V$_{2}$Ni$_{9}$Pd (P4/mmm) was studied in r2SCAN meta-GGA (remark: metallic, and in good metals electrons carry most of the heat), where its bulk over shear modulus equals 2.22, its longitudinal sound speed equals 6.25 km/s, its transverse sound speed equals 3.32 km/s, its mean sound speed equals 3.71 km/s, its Debye temperature equals 495 K and its minimum lattice thermal conductivity equals 1.4 W/(m K).
ZrCuP (I4/mmm) was studied in r2SCAN meta-GGA, where its interband ε2 (0.5 eV) equals 33, its interband ε2 (0.75 eV) equals 19, its interband ε2 (1 eV) equals 19, its interband ε2 (1.25 eV) equals 19, its interband ε2 (1.5 eV) equals 16 and its interband ε2 (2 eV) equals 17.
Within r2SCAN meta-GGA, Y3Pd5Cu2 (P4/mbm) is found to have a plasma frequency of 3.43 eV, a rms Fermi velocity of 4.47 ×10⁵ m/s, a resistivity times mean free path of 19.7 ×10⁻¹⁶ Ω m², a lowest plasma frequency of 2.73 eV, a highest plasma frequency of 4.52 eV and a resistivity times mean free path along best axis of 11.8 ×10⁻¹⁶ Ω m².
Within r²SCAN+U, Fe(SO$_{4}$)$_{2}$ (P1) is found to have an elastic constant (C45) of 0.6 GPa, an elastic constant (C46) of -1.8 GPa and an elastic constant (C56) of 4.8 GPa.